First-principles data

ordered Ge₀.₁₂₅Si₀.₈₇₅ (P4̄3m), -1% uniaxial strain parallel to [111]
functional: HSE06@PBE
calculated direct gap Eg,dir: 0.877 eV